{"formula": "Cd6Te5Se", "sg": "I222", "xc": "r²SCAN", "remark": "doubtful: it includes the strain energy of another functional's geometry", "excess enthalpy over a mechanical mixture of P3121 CdTe and P3121 CdSe [meV/atom]": 6.348}